First-principles data

Formula; Symmetry; Method; Remark; S_F, summed over both spins [Å⁻²]; ⟨v_F⟩ [×10⁵ m/s]; DOS at E_F [states/(eV atom)]
PtCu3; Pm-3m; r2SCAN; not checked against measurements; 34.7; 8.35; 0.396
α-C2Y; -; HSE06; not checked against measurements; 28.5; 11.7; 0.222
L12 TiIr3; Pm-3m; PBEsol; not checked against measurements; 39.9; 5.87; 0.729
Ni2SnZr2; P4/mbm, No. 127; RPBE; "not checked against measurements; the lattice has imaginary phonons at 295 K in one or more functionals"; 18.3; 4.12; 0.541
Cu2LiSi; Fm-3m, No. 225; LAK; not checked against measurements; 33.3; 11.1; 0.218
Li2Pt; P6/mmm, No. 191; r2SCAN + spin-orbit coupling; "not checked against measurements; the lattice has imaginary phonons at 295 K in one or more functionals"; 22.0; 8.89; 0.227
CSnTi2 MAX phase; -; LAK; not checked against measurements; 23.5; 6.01; 0.398
AgAlLi2; F-43m, No. 216; TASK; not checked against measurements; 34.3; 11.9; 0.285
Co2Si2Y; I4/mmm, No. 139; TASK; not checked against measurements; 21.1; 5.25; 0.414
Ca2GePd3; R-3m, No. 166; RPBE; not checked against measurements; 14.7; 6.85; 0.291
Al3Ni; Pnma; PBEsol; not checked against measurements; 20.6; 7.36; 0.289
B2Co2Y; I4/mmm, No. 139; TASK; not checked against measurements; 21.4; 5.81; 0.278